gas-phase reaction Ba(acac)2 → Ba(acac) + acac, acac: acetylacetonato
functional: a collision-limit estimate on ωB97M(2)//PBE0-D3(BJ)
remark: not checked against measurements
upper limit of log10 k∞ (k∞ in s⁻¹) at 200 °C: -31.9
upper limit of log10 k∞ (k∞ in s⁻¹) at 300 °C: -22.8
upper limit of log10 k∞ (k∞ in s⁻¹) at 400 °C: -16.4

gas-phase reaction AlMe3 → AlMe2 + Me
functional: a collision-limit estimate on ωB97M(2)//PBE0-D3(BJ)
remark: not checked against measurements
upper limit of log10 k∞ (k∞ in s⁻¹) at 200 °C: -20.8
upper limit of log10 k∞ (k∞ in s⁻¹) at 300 °C: -14.0
upper limit of log10 k∞ (k∞ in s⁻¹) at 400 °C: -9.2

the gas-phase reaction SnMe3(OEt) → SnMe3 + OEt
functional: a collision-limit estimate on ωB97M-V//PBE0-D3(BJ)
remark: not checked against measurements
upper limit of log10 k∞ (k∞ in s⁻¹) at 200 °C: -18.0
upper limit of log10 k∞ (k∞ in s⁻¹) at 300 °C: -11.4
upper limit of log10 k∞ (k∞ in s⁻¹) at 400 °C: -6.8

gas-phase reaction MgCp(OEt) → MgCp + OEt
functional: a collision-limit estimate on r2SCAN-D4//PBE0-D3(BJ)
remark: not checked against measurements
upper limit of log10 k∞ (k∞ in s⁻¹) at 200 °C: -22.4
upper limit of log10 k∞ (k∞ in s⁻¹) at 300 °C: -15.3
upper limit of log10 k∞ (k∞ in s⁻¹) at 400 °C: -10.2

gas-phase reaction TiEt(NMe2)3 → Ti(NMe2)3 + Et
functional: a collision-limit estimate on ωB97M(2)//PBE0-D3(BJ)
remark: not checked against measurements
upper limit of log10 k∞ (k∞ in s⁻¹) at 200 °C: -9.1
upper limit of log10 k∞ (k∞ in s⁻¹) at 300 °C: -4.1
upper limit of log10 k∞ (k∞ in s⁻¹) at 400 °C: -0.6

gas-phase reaction Ti(tBu)Cl3 → TiCl3 + tBu
functional: a collision-limit estimate on r2SCAN-D4//PBE0-D3(BJ)
remark: not checked against measurements
upper limit of log10 k∞ (k∞ in s⁻¹) at 200 °C: -1.3
upper limit of log10 k∞ (k∞ in s⁻¹) at 300 °C: 2.3
upper limit of log10 k∞ (k∞ in s⁻¹) at 400 °C: 4.9

gas-phase reaction CoCp(C2H4)(CO) → CoCp(C2H4) + CO
functional: a collision-limit estimate on CCSD(T)//PBE0-D3(BJ)
remark: not checked against measurements; a large T1 diagnostic
upper limit of log10 k∞ (k∞ in s⁻¹) at 200 °C: 1.3
upper limit of log10 k∞ (k∞ in s⁻¹) at 300 °C: 4.3
upper limit of log10 k∞ (k∞ in s⁻¹) at 400 °C: 6.5

gas-phase reaction In(OMe)3 → In(OMe)2 + OMe
functional: a collision-limit estimate on ωB97M(2)//PBE0-D3(BJ)
remark: not checked against measurements
upper limit of log10 k∞ (k∞ in s⁻¹) at 200 °C: -12.5
upper limit of log10 k∞ (k∞ in s⁻¹) at 300 °C: -7.0
upper limit of log10 k∞ (k∞ in s⁻¹) at 400 °C: -3.2

gas-phase reaction Zr(OMe)3(OEt) → Zr(OMe)2(OEt) + OMe
functional: a collision-limit estimate on r2SCAN-D4//PBE0-D3(BJ)
remark: not checked against measurements
upper limit of log10 k∞ (k∞ in s⁻¹) at 200 °C: -29.1
upper limit of log10 k∞ (k∞ in s⁻¹) at 300 °C: -20.5
upper limit of log10 k∞ (k∞ in s⁻¹) at 400 °C: -14.4

gas-phase reaction GaCl2(OCH2CF3) → GaCl2 + OCH2CF3
functional: a collision-limit estimate on CCSD(T)//PBE0-D3(BJ)
remark: not checked against measurements
upper limit of log10 k∞ (k∞ in s⁻¹) at 200 °C: -22.6
upper limit of log10 k∞ (k∞ in s⁻¹) at 300 °C: -15.1
upper limit of log10 k∞ (k∞ in s⁻¹) at 400 °C: -9.9

gas-phase reaction GaCl3(NCMe) → GaCl3 + MeCN, NCMe: acetonitrile
functional: a collision-limit estimate on r2SCAN-D4//PBE0-D3(BJ)
remark: not checked against measurements
upper limit of log10 k∞ (k∞ in s⁻¹) at 200 °C: 7.5
upper limit of log10 k∞ (k∞ in s⁻¹) at 300 °C: 9.2
upper limit of log10 k∞ (k∞ in s⁻¹) at 400 °C: 10.4

gas-phase reaction [AlMe2(OtBu)]2 → 2 AlMe2(OtBu)
functional: a collision-limit estimate on ωB97M(2)//PBE0-D3(BJ)
remark: not checked against measurements
upper limit of log10 k∞ (k∞ in s⁻¹) at 200 °C: -6.0
upper limit of log10 k∞ (k∞ in s⁻¹) at 300 °C: -1.3
upper limit of log10 k∞ (k∞ in s⁻¹) at 400 °C: 2.0

gas-phase reaction TiMe3 → TiMe2 + Me
functional: a collision-limit estimate on ωB97M(2)//PBE0-D3(BJ)
remark: not checked against measurements
upper limit of log10 k∞ (k∞ in s⁻¹) at 200 °C: -12.3
upper limit of log10 k∞ (k∞ in s⁻¹) at 300 °C: -7.1
upper limit of log10 k∞ (k∞ in s⁻¹) at 400 °C: -3.4

gas-phase reaction [GaMe2(SH)]2 → 2 GaMe2(SH)
functional: a collision-limit estimate on PBE0-D3(BJ)
remark: not checked against measurements
upper limit of log10 k∞ (k∞ in s⁻¹) at 200 °C: 6.5
upper limit of log10 k∞ (k∞ in s⁻¹) at 300 °C: 8.9
upper limit of log10 k∞ (k∞ in s⁻¹) at 400 °C: 10.5

gas-phase reaction AlH2(SMe) → AlH2 + SMe
functional: a collision-limit estimate on r2SCAN-D4//PBE0-D3(BJ)
remark: not checked against measurements
upper limit of log10 k∞ (k∞ in s⁻¹) at 200 °C: -22.5
upper limit of log10 k∞ (k∞ in s⁻¹) at 300 °C: -15.5
upper limit of log10 k∞ (k∞ in s⁻¹) at 400 °C: -10.5

gas-phase reaction Se(NEt2)2 → Se(NEt2) + NEt2
functional: a collision-limit estimate on ωB97M-V//PBE0-D3(BJ)
remark: not checked against measurements
upper limit of log10 k∞ (k∞ in s⁻¹) at 200 °C: 1.8
upper limit of log10 k∞ (k∞ in s⁻¹) at 300 °C: 5.0
upper limit of log10 k∞ (k∞ in s⁻¹) at 400 °C: 7.3

the gas-phase reaction Ir(MeCp)(CO)2 → Ir(MeCp)(CO) + CO
functional: a collision-limit estimate on r2SCAN-D4//PBE0-D3(BJ)
remark: not checked against measurements; a ground state's spin is unsure
upper limit of log10 k∞ (k∞ in s⁻¹) at 200 °C: -14.1
upper limit of log10 k∞ (k∞ in s⁻¹) at 300 °C: -8.4
upper limit of log10 k∞ (k∞ in s⁻¹) at 400 °C: -4.4

gas-phase reaction Sc(acnac)3 → Sc(acnac)2 + acnac, acnac: 4-methylamino-3-penten-2-onato
functional: a collision-limit estimate on ωB97M(2)//PBE0-D3(BJ)
remark: not checked against measurements; the functionals disagree widely
upper limit of log10 k∞ (k∞ in s⁻¹) at 200 °C: -31.0
upper limit of log10 k∞ (k∞ in s⁻¹) at 300 °C: -21.8
upper limit of log10 k∞ (k∞ in s⁻¹) at 400 °C: -15.3

gas-phase reaction BMe2(SiH3) → BMe(SiH3) + Me
functional: a collision-limit estimate on ωB97M-V//PBE0-D3(BJ)
remark: not checked against measurements
upper limit of log10 k∞ (k∞ in s⁻¹) at 200 °C: -28.6
upper limit of log10 k∞ (k∞ in s⁻¹) at 300 °C: -20.5
upper limit of log10 k∞ (k∞ in s⁻¹) at 400 °C: -14.8

the gas-phase reaction GaMe2(iPr-amd) → GaMe2 + iPr-amd, iPr-amd: N,N'-diisopropylacetamidinato
functional: a collision-limit estimate on CCSD(T)//PBE0-D3(BJ)
remark: not checked against measurements
upper limit of log10 k∞ (k∞ in s⁻¹) at 200 °C: -26.8
upper limit of log10 k∞ (k∞ in s⁻¹) at 300 °C: -18.5
upper limit of log10 k∞ (k∞ in s⁻¹) at 400 °C: -12.8

gas-phase reaction Y(vinyl)3 → Y(vinyl)2 + vinyl
functional: a collision-limit estimate on ωB97M(2)//PBE0-D3(BJ)
remark: not checked against measurements
upper limit of log10 k∞ (k∞ in s⁻¹) at 200 °C: -18.5
upper limit of log10 k∞ (k∞ in s⁻¹) at 300 °C: -11.9
upper limit of log10 k∞ (k∞ in s⁻¹) at 400 °C: -7.3

gas-phase reaction SeH(NiPr2) → SeH + NiPr2
functional: a collision-limit estimate on r2SCAN-D4//PBE0-D3(BJ)
remark: not checked against measurements
upper limit of log10 k∞ (k∞ in s⁻¹) at 200 °C: -0.3
upper limit of log10 k∞ (k∞ in s⁻¹) at 300 °C: 2.9
upper limit of log10 k∞ (k∞ in s⁻¹) at 400 °C: 5.2

gas-phase reaction MoF5I → MoF5 + I
functional: a collision-limit estimate on CCSD(T)//PBE0-D3(BJ)
remark: not checked against measurements
upper limit of log10 k∞ (k∞ in s⁻¹) at 200 °C: 11.3
upper limit of log10 k∞ (k∞ in s⁻¹) at 300 °C: 12.3
upper limit of log10 k∞ (k∞ in s⁻¹) at 400 °C: 13.0

gas-phase reaction [Y(NCO)3]2 → 2 Y(NCO)3
functional: a collision-limit estimate on ωB97M-V//PBE0-D3(BJ)
remark: not checked against measurements; the dimer is a loose pair
upper limit of log10 k∞ (k∞ in s⁻¹) at 200 °C: -7.1
upper limit of log10 k∞ (k∞ in s⁻¹) at 300 °C: -2.5
upper limit of log10 k∞ (k∞ in s⁻¹) at 400 °C: 0.6

gas-phase reaction SnMe3(nPr) → SnMe3 + nPr
functional: a collision-limit estimate on r2SCAN-D4//PBE0-D3(BJ)
remark: not checked against measurements
upper limit of log10 k∞ (k∞ in s⁻¹) at 200 °C: -7.7
upper limit of log10 k∞ (k∞ in s⁻¹) at 300 °C: -2.9
upper limit of log10 k∞ (k∞ in s⁻¹) at 400 °C: 0.5

gas-phase reaction [Ag(NMe2)]2 → 2 Ag(NMe2)
functional: a collision-limit estimate on CCSD(T)//PBE0-D3(BJ)
remark: not checked against measurements
upper limit of log10 k∞ (k∞ in s⁻¹) at 200 °C: -2.6
upper limit of log10 k∞ (k∞ in s⁻¹) at 300 °C: 1.2
upper limit of log10 k∞ (k∞ in s⁻¹) at 400 °C: 3.9

gas-phase reaction Fe(CO)4(thf) → Fe(CO)4 + THF, thf: tetrahydrofuran
functional: a collision-limit estimate on r2SCAN-D4//PBE0-D3(BJ)
remark: not checked against measurements; a ground state's spin is unsure; at the collision or kT/h limit
upper limit of log10 k∞ (k∞ in s⁻¹) at 400 °C: 13.1

gas-phase reaction GeH3 → GeH2 + H
functional: a collision-limit estimate on r2SCAN-D4//PBE0-D3(BJ)
remark: not checked against measurements
upper limit of log10 k∞ (k∞ in s⁻¹) at 200 °C: -12.7
upper limit of log10 k∞ (k∞ in s⁻¹) at 300 °C: -7.6
upper limit of log10 k∞ (k∞ in s⁻¹) at 400 °C: -4.1

the gas-phase reaction SnHBr3 → SnHBr2 + Br
functional: a collision-limit estimate on PBE0-D3(BJ)
remark: not checked against measurements
upper limit of log10 k∞ (k∞ in s⁻¹) at 200 °C: -16.0
upper limit of log10 k∞ (k∞ in s⁻¹) at 300 °C: -10.2
upper limit of log10 k∞ (k∞ in s⁻¹) at 400 °C: -6.1

gas-phase reaction InMe2(StBu) → InMe2 + StBu
functional: a collision-limit estimate on ωB97M(2)//PBE0-D3(BJ)
remark: not checked against measurements
upper limit of log10 k∞ (k∞ in s⁻¹) at 200 °C: -15.6
upper limit of log10 k∞ (k∞ in s⁻¹) at 300 °C: -9.5
upper limit of log10 k∞ (k∞ in s⁻¹) at 400 °C: -5.2

gas-phase reaction Hf(OMe)4(NMe3) → Hf(OMe)4 + NMe3
functional: a collision-limit estimate on PBE0-D3(BJ)
remark: not checked against measurements
upper limit of log10 k∞ (k∞ in s⁻¹) at 200 °C: 11.1
upper limit of log10 k∞ (k∞ in s⁻¹) at 300 °C: 12.3
upper limit of log10 k∞ (k∞ in s⁻¹) at 400 °C: 13.1

the gas-phase reaction Fe(OAc)2 → Fe(OAc) + OAc
functional: a collision-limit estimate on PBE0-D3(BJ)
remark: not checked against measurements; the functionals disagree widely; a ground state's spin is unsure
upper limit of log10 k∞ (k∞ in s⁻¹) at 200 °C: -30.9
upper limit of log10 k∞ (k∞ in s⁻¹) at 300 °C: -22.1
upper limit of log10 k∞ (k∞ in s⁻¹) at 400 °C: -15.9